Crystal & Case & Theory & Remark & Result \\
\hline
α-cristobalite SiO2(101) with a single-silanol density of 4.9 nm⁻² & reaction Y-O-H* + Zr(NMe2)4 → Y-O-Zr(NMe2)3* + HNMe2 (next cycle's ligand exchange; following O-H* + YCp3 → O-Y(C5H5)2* + CpH and then O-Y(C5H5)2* + H2O → O-Y(C5H5)(OH)* + CpH and then O-Y(C5H5)(OH)* + H2O → O-Y(OH)2* + CpH; the grafted Y is bonded to three O and one OH of the surface), 1.63 nm² supercell & r2SCAN+rVV10 & a surface group had already gained or lost an atom, unlike in the equation; the starting fragment isn't quite the equation's & calculated gap of the thin slab with its surface states (before the step) 5.63 eV; calculated gap of the thin slab with its surface states (at the transition state) 3.89 eV; calculated gap of the thin slab with its surface states (after the step, with any gaseous product gone) 3.99 eV \\
H/Si(111) at a coverage of one H on every top-layer Si atom & etch step (*Si)GeCl3 + HF(g) + H2O(g) → *SiH + GeCl3F(g) + H2O(g) (HF breaking the last Ge-Si back bond, with H2O as the proton's relay), 1.15 nm² surface cell & HSE06-D3(BJ)//r2SCAN+rVV10 & its k-points omit Γ, so the gap may be too wide & calculated gap of the thin slab with its surface states (before the step) 1.85 eV; highest occupied level of the slab (before the step, relative to vacuum) -5.97 eV; lowest unoccupied level of the slab (before the step, relative to vacuum) -4.12 eV; calculated gap of the thin slab with its surface states (at the transition state) 1.58 eV; calculated gap of the thin slab with its surface states (after the step, with any gaseous product gone) 1.85 eV; highest occupied level of the slab (after the step, with any gaseous product gone, relative to vacuum) -5.30 eV \\
amorphous Si3N4 with 4.3 × 10¹⁴ F/cm² and 4.3 × 10¹⁴ NH/cm² & etch step (*N)2(*NH)SiF + HF(g) → (*N)2SiF2···*NH2 (HF adding across the Si-N back bond (to *NH)), Si site, starting neighbours F 1.59 Å, N 1.69 Å, N 1.80 Å, N 1.84 Å, 1.16 nm² surface cell & HSE06-D3(BJ)//r2SCAN+rVV10 & one patch of a glass that a learned potential made; one site of one small amorphous model; the surface is metastable, as it has a lower form & calculated gap of the thin slab with its surface states (before the step) 4.96 eV; highest occupied level of the slab (before the step, relative to vacuum) -6.93 eV; lowest unoccupied level of the slab (before the step, relative to vacuum) -1.96 eV; calculated gap of the thin slab with its surface states (at the transition state) 5.12 eV \\